DFT results

| crystal | system | functional | remark | infrared intensity (per cell, field normal to the surface) [km/mol] |
|---|---|---|---|---|
| α-cristobalite SiO₂(101) surface with 4.9 single silanol groups per nm² | band of the antisymmetric Si-O stretch of O bonded to two Si (one mode per cell) at the reacting site before the step O-SiMe3* + SiH(NMe2)3 → O-SiH(NMe2)2* + SiMe3(NMe2) (earlier: SiMe3(NMe2) binds at O-H and loses NMe2 as HNMe2), cell covering 1.6 square nanometres | r²SCAN+rVV10 | not checked against measurements | 310 |